DFT results

Formula & Symmetry & Case & Method & Remark & Isotropic hyperfine coupling constant of ¹⁷⁷Hf [MHz] & ¹⁷⁷Hf dipolar HFC A_dip (A∥ = A_iso + 2A_dip) [MHz] \\
\hline
o-HfO2 & Pca2_1, orthorhombic & Mg-on-Hf substitution adjacent to an O monovacancy (Mg_Hf–V_O), charge -1, spin 1/2, on the O site with 3 Hf at a mean 2.10 Å, about C1 symmetry, nucleus: Hf with 6 O at 2.01 to 2.23 Å, 3.56 Å from the atom with the most spin & HSE06 & hardly checked against measurements for such a metal; the electron may be partly the host's own; the orbital term is left out, and may be large; the isotropic part lacks core polarization & 101 & 10.5 \\